DFT results

monoclinic Li₂Ga₂Se₃Te (No. 5) / DFT (r2SCAN) / formation energy -0.97 eV/atom
cubic TiNb₃Co₈Al₄ (No. 221) / SCAN+rVV10 / magnetic moment 0.44 μB/atom
1T-TiSe2 (P-3m1), -1.5% uniaxial strain along [1-100] / rev-vdW-DF2 / density of states within about 0.2 eV of the Fermi level 0.333 states/eV per atom / mean Fermi velocity 3.886 10⁵ m/s / energy relative to the unstrained cell 1.671 meV/atom / uniaxial stress, positive in tension -1.524 GPa
orthorhombic Sc₂O₃ (No. 61), (100) plane strained biaxially by +3.6% / GW (G₀W₀@r2SCAN) / calculated smallest direct gap 6.274 eV [experiment: unstrained Sc2O3 (Ia-3): band gap 6.0 eV (approximate)]
K2SnBr6 (I4/m) / PET-OMat-S+D3(BJ) (machine-learned potential) / volume 32.5 Å³/atom
trigonal Mg₃Cd₃S₄Se₂ (No. 156), (0001) plane strained biaxially by +1.5% / M08-HX / calculated smallest direct gap 4.557 eV
trigonal S (No. 154), (112̄0) plane strained biaxially by +1.5% / TASK (remark: doubtful) / electron effective mass 0.86 m_e
Sc2TiAs3 (I4/mmm) / hybrid DFT (HSE06) (remark: doubtful: it includes the strain energy of another functional's geometry) / formation energy -1.36 eV/atom
Ca4Sb2S (I4/mmm) / rev-vdW-DF2 (remark: doubtful: it includes the strain energy of another functional's geometry) / formation energy -1.33 eV/atom
TaWMoS6 (Cm) / DFT (LDA) / density of states within about 0.2 eV of the Fermi level 0.309 states/eV per atom
tetragonal CoPd₄Al₅ (No. 123) / MS-B86bl / magnetic moment 0.09 μB/atom
orthorhombic RbScGaF₇ (No. 38) / HSE06+BSE / binding energy of the lowest direct exciton 1.510 eV / energy of the lowest bright exciton 6.078 eV / refractive index at 589 nm with excitons 1.596
tetragonal Cr₃P₂ (No. 127) / DFT (PBEsol) / density 6.312 g/cm³ / mean distance to the nearest neighbour 2.301 Å / lattice constant a 5.888 Å / lattice constant c 3.307 Å / mean distance from the P site to its first shell of neighbours 2.265 Å
trigonal CoNi₃TaGe (No. 156) / DFT (r2SCAN) (remark: doubtful: it includes the strain energy of another functional's geometry) / formation energy -0.16 eV/atom
CoInSn (F-43m) / MS-PBEl / formation energy -0.01 eV/atom
orthorhombic HfMoZr₂Si₄ (No. 47), with the lattice vectors of HfMoW₂Si₄ / DFT (r2SCAN) / mean distance to the nearest neighbour 2.553 Å / mean distance from the Zr site to its 14 nearest neighbours 2.885 Å
cubic BaPtSn (No. 198) / PET-MAD-S 1.6 (machine-learned potential) (remark: without LO-TO splitting) / highest zone-center phonon 203 cm-1
rhombohedral Y₃Co₇Pd₂ (No. 166) / SevenNet-0 (machine-learned potential) / volume 15.0 Å³/atom
orthorhombic VO₂ (No. 60) / r2SCAN+SOC / density of states within about 0.4 eV of the Fermi level 0.338 states/eV per atom / largest spin moment on one atom 1.141 μB / largest orbital moment on one atom, in size 0.028 μB
orthorhombic Zn₂CdSe₃ (No. 36) / DFT (r2SCAN) / formation energy -0.81 eV/atom
rhombohedral BaGe₇P₁₂ (No. 148), (0001) plane strained biaxially by -2% / MACE-MPA-0 (machine-learned potential) / energy relative to the unstrained cell 6.502 meV/atom / mean in-plane stress, positive in tension -2.501 GPa
trigonal Ti₃Pt₂NiSi₃ (No. 156), -2% [112̄0] uniaxial strain / DFT (PBEsol) / volume 15.6 Å³/atom
tetragonal BaIrPb (No. 129) / PET-OMat-S (machine-learned potential) (remark: doubtful: it relaxed to a cell whose proportions differ from the given one's by over 8%) / volume 30.7 Å³/atom
Cs2InF5 (P4/mmm) / DD-RSH-CAM / calculated smallest direct gap 11.15 eV